NiAs-type MnSb; r2SCAN meta-GGA; magnetization μ_0M (r2SCAN): 1.00 T